## K3OsO4(OH)2 (P21/m)
DFT (r2SCAN) results
average net Bader charge per K atom: 0.87 e
average net Bader charge per Os atom: 2.73 e
average net Bader charge per O atom: -1.08 e
average net Bader charge per H atom: 0.57 e

## ZrFe5Al7 (Imm2)
DFT (r2SCAN) results
average net Bader charge per Zr atom: 1.42 e
average net Bader charge per Fe atom: -1.60 e
average net Bader charge per Al atom: 0.94 e

## Ag3CoCl2F6 (No. 2)
r2SCAN+U results
average net Bader charge per Ag atom: 0.97 e
average net Bader charge per Co atom: 1.97 e
average net Bader charge per Cl atom: -0.39 e
average net Bader charge per F atom: -0.69 e

## Mg2Ag5In2 (No. 38)
DFT (r2SCAN) results
average net Bader charge per Mg atom: 1.53 e
average net Bader charge per Ag atom: -0.60 e
average net Bader charge per In atom: -0.03 e

## NaRuF6 (No. 148)
DFT (r2SCAN) results
average net Bader charge per Na atom: 0.92 e
average net Bader charge per Ru atom: 2.56 e
average net Bader charge per F atom: -0.58 e

## KHoW2O8 (C2/c)
DFT (r2SCAN) results
average net Bader charge per K atom: 0.88 e
average net Bader charge per Ho atom: 2.29 e
average net Bader charge per W atom: 3.08 e
average net Bader charge per O atom: -1.17 e

## CuPt-ordered InGaAs2 (R3m)
r2SCAN+rVV10 results
average net Bader charge per In atom: 0.82 e
average net Bader charge per Ga atom: 0.76 e
average net Bader charge per As atom: -0.79 e

## YPd2Zn2 (I4/mmm)
DFT (r2SCAN) results
average net Bader charge per Y atom: 1.79 e
average net Bader charge per Pd atom: -1.13 e
average net Bader charge per Zn atom: 0.23 e

## Bi2CoGaO6 (Cm)
r2SCAN+U results
average net Bader charge per Bi atom: 1.95 e
average net Bader charge per Co atom: 1.66 e
average net Bader charge per Ga atom: 1.95 e
average net Bader charge per O atom: -1.25 e

## Tm4O4(BO3)Cl (No. 14)
DFT (r2SCAN) results
average net Bader charge per Tm atom: 2.21 e
average net Bader charge per B atom: 2.42 e
average net Bader charge per O atom: -1.49 e
average net Bader charge per Cl atom: -0.80 e

## Ni3Cu (No. 139)
DFT (r2SCAN) results
average net Bader charge per Ni atom: -0.01 e
average net Bader charge per Cu atom: 0.03 e

## Fe3ZnC (No. 166)
DFT (r2SCAN) results
average net Bader charge per Fe atom: 0.52 e
average net Bader charge per Zn atom: -0.05 e
average net Bader charge per C atom: -1.50 e